trigonal MgSb2O6 (space group P-31m) / r²SCAN / shear modulus (VRH average) 71.70 GPa / Young's modulus (Voigt–Reuss–Hill average) 182.1 GPa / C11 308.8 GPa / C12 133.6 GPa / C13 62.49 GPa
tetragonal Pd2CuSn (space group P4/mmm) / HSE / B0 148 GPa